Task: estimate the DFT (r2SCAN) result for RuPd3Al4 (P4/mmm).
Answer: bulk elastic modulus 182 GPa